First-principles data

| Compound | Symmetry | System | Method | Remark | Result | lab value |
|---|---|---|---|---|---|---|
| monoclinic BaWO4 | C2/c, monoclinic | S atom occupying an O lattice site, 1 in 16 | HISS | - | calculated largest gap near EF 5.324 eV; calculated E_LUMO − E_HOMO 5.324 eV | - |
| tetragonal CuGaSnSe4 | I-4, tetragonal | - | GGA-PBEsol | - | calculated largest gap near EF 0.319 eV; calculated E_LUMO − E_HOMO 0.319 eV | CuGaSnSe4 (tetragonal): band gap = 1.42 eV |
| tetragonal LiGaO2 | I-42d, tetragonal | neutral O-site vacancy, 32-atom cell | HSEsol | - | calculated largest gap near EF 3.945 eV; calculated E_LUMO − E_HOMO 3.945 eV | undoped LiGaO2 (Pna21): band gap = 5.2 eV |
| Li2ZnSnSe4 | Pc | S substituting for Se (site 2 of 4), 1 in 16 | AK13 | - | calculated largest gap near EF 2.693 eV; calculated E_LUMO − E_HOMO 2.693 eV | undoped Li2ZnSnSe4 (monoclinic, Pc): band gap = 1.87 eV |
| monoclinic Ca2CrTaO6 | C2/m, monoclinic | neutral Ca-site vacancy, 40-atom cell | GGA-PBEsol | not the ground state | calculated largest gap near EF 0.798 eV; calculated E_LUMO − E_HOMO 0.000 eV | - |
| rhombohedral ordered In0.6Al0.4Sb | R3m, rhombohedral | Ga atom occupying an Al lattice site (site 2 of 2), 1 in 8 | TASK | - | calculated largest gap near EF 0.945 eV; calculated E_LUMO − E_HOMO 0.945 eV | - |
| rhombohedral Sc6IrO12 | R-3, rhombohedral | neutral interstitial H, 38-atom cell | HSE06 | - | calculated largest gap near EF 2.312 eV; calculated E_LUMO − E_HOMO 1.286 eV; M_tot per cell 5 Bohr magnetons; largest local magnetic moment (spin contribution) 1.411 Bohr magnetons | - |
| trigonal ZrSiC2 | P3m1, trigonal | - | GGA-PBEsol | - | calculated largest gap near EF 0.361 eV; calculated E_LUMO − E_HOMO 0.361 eV | - |
| orthorhombic Si2CN4 | Aea2, orthorhombic | Ni atom occupying a Si lattice site, 12.5% Ni | HSE06 | - | calculated largest gap near EF 2.737 eV; calculated E_LUMO − E_HOMO 0.321 eV; M_tot per cell 4 Bohr magnetons; largest local magnetic moment (spin contribution) 1.909 Bohr magnetons | - |
| TiHf2NbO8 | Cmmm | neutral Li interstitial, 24-atom cell | r²SCAN+D3(BJ) | - | calculated largest gap near EF 2.593 eV; calculated E_LUMO − E_HOMO 0.000 eV | - |
| spinel SnGe2N4 | - | - | HSE06 | - | calculated largest gap near EF 2.773 eV; calculated E_LUMO − E_HOMO 2.773 eV | - |
| orthorhombic perovskite CaTiO3 | - | In atom occupying a Ca lattice site, 1 in 8 | r²SCAN+rVV10 | - | calculated largest gap near EF 3.017 eV; calculated E_LUMO − E_HOMO 0.000 eV | undoped CaTiO3 (orthorhombic perovskite, Pnma): band gap = 3.46 eV |
| monoclinic Ti2HgBr4 | C2/m, monoclinic | neutral Hg-on-Ti antisite defect, 28-atom cell | AM05 | doubtful: a missing or small moment may come from starting with too little spin, or none | calculated largest gap near EF 0.322 eV; calculated E_LUMO − E_HOMO 0.000 eV | - |
| Cu3NbSeTe3 | R3m | Sb substituting for Se, 1 in 4 | r²SCAN+rVV10 | - | calculated largest gap near EF 1.019 eV; calculated E_LUMO − E_HOMO 0.000 eV | - |
| tetragonal Cs3PdH5 | P4/mbm, tetragonal | neutral interstitial He, 36-atom cell | HSE06 | - | calculated largest gap near EF 3.197 eV; calculated E_LUMO − E_HOMO 3.197 eV | - |
| Cu2CdSiSe4 | I-42m | N substituting for Se, 1 in 16 | r²SCAN | - | calculated largest gap near EF 0.825 eV; calculated E_LUMO − E_HOMO 0.000 eV | - |
| NaAlF4 | P21/m | Ga substituting for Al, 1 in 4 | GGA-PBEsol | - | calculated largest gap near EF 5.869 eV; calculated E_LUMO − E_HOMO 5.869 eV | - |
| gamma-InSe | - | - | HSE06+D3(BJ) | - | calculated largest gap near EF 1.138 eV; calculated E_LUMO − E_HOMO 1.138 eV | band gap = 1.25 eV (γ, single crystal, 298 K, PL peak energy, exfoliated multilayer flake about 20 nm thick, photoluminescence) |
| monoclinic Ba2ZnO3 | C2/c, monoclinic | S atom occupying an O lattice site (site 3 of 4), 1 in 12 | r²SCAN0 | - | calculated largest gap near EF 5.269 eV; calculated E_LUMO − E_HOMO 5.269 eV | - |
| trigonal CdZn7S6Se2 | P3m1, trigonal | neutral Cd-on-Zn antisite defect (site 6 of 7), 48-atom cell | r²SCANh | - | calculated largest gap near EF 2.435 eV; calculated E_LUMO − E_HOMO 2.435 eV | - |
| orthorhombic SeO2 | Pmc21, orthorhombic | Pb atom occupying a Se lattice site (site 2 of 2), 12.5% Pb | DD-r²SCANH+SOC | - | calculated largest gap near EF 2.956 eV; calculated E_LUMO − E_HOMO 2.956 eV | - |
| tetragonal Cs2SbOF5 | I4mm, tetragonal | Rb atom occupying a Cs lattice site, 1 in 8 | HSE06 | - | calculated largest gap near EF 5.138 eV; calculated E_LUMO − E_HOMO 5.138 eV | - |
| tetragonal MnZn3Te4 | P-42m, tetragonal | Cu atom occupying a Zn lattice site (site 2 of 2), 1 in 12 | HSE06 | - | calculated largest gap near EF 1.958 eV; calculated E_LUMO − E_HOMO 0.000 eV; M_tot per cell 1 Bohr magnetons; largest local magnetic moment (spin contribution) 4.415 Bohr magnetons | - |
| tetragonal ordered In0.8Al0.2As | I-4, tetragonal | - | GW (G0W0@r²SCAN) | - | calculated largest gap near EF 0.713 eV; calculated E_LUMO − E_HOMO 0.713 eV | - |